First-principles data

[HSE06] Ta2PdNi3Al2 (P3m1): computed VBM–CBM gap = 0.00 eV
[HSE06] Co6Li2CdSi3 (Cmmm): computed VBM–CBM gap = 0.00 eV
[HSE06] Sr2HfPtO6 (Fm-3m), external pressure of 10 GPa: computed VBM–CBM gap = 3.99 eV
[HSE06] Ti4GaC2S (P-6m2): computed VBM–CBM gap = 0.00 eV
[HSE06] NiAg2CuAl4 (P3m1): computed VBM–CBM gap = 0.00 eV
[PBEsol] SrSbAsO6 (P312), +3% shear strain between [1-100] and [0001]: computed VBM–CBM gap = 3.08 eV
[HSE06+D3(BJ)] Cu2Te (Cmcm), +2% biaxial strain in the (010) plane: computed VBM–CBM gap = 0.00 eV [observed: unstrained Cu2Te (phase not stated): optical gap 1.08 eV]
[HSE06] Yb6O6SeS2 (P-31m) (remark: 4f levels left out): computed VBM–CBM gap = 3.71 eV
[r2SCAN] Hf4NbFe5 (P4/mmm), ferromagnetic (100) planes stacked antiferromagnetically: computed VBM–CBM gap = 0.00 eV
[r2SCAN] TaNbPd4 (Cmmm), ε_biax = +2% in the (001) plane, all other strains zero: computed VBM–CBM gap = 0.00 eV
[r2SCAN+D4] C6H4N2O (P21/c), external pressure of 2 GPa: computed VBM–CBM gap = 2.58 eV
[B3PW91] HfSn2S4Se2 (P-3m1): computed VBM–CBM gap = 1.94 eV
[LAK] Ti2Ta2Nb2C3 (C2/m), -0.75% biaxial strain parallel to (001): computed VBM–CBM gap = 0.00 eV
[HSE06+D3] C5H4N2O3Se2 (P-1), external pressure of 3 GPa: computed VBM–CBM gap = 2.80 eV
[HSE06] Sc6Al2O (Fm-3m): computed VBM–CBM gap = 0.00 eV
[PBEsol] Y2Zn2Co (Immm), external pressure of 15 GPa: computed VBM–CBM gap = 0.00 eV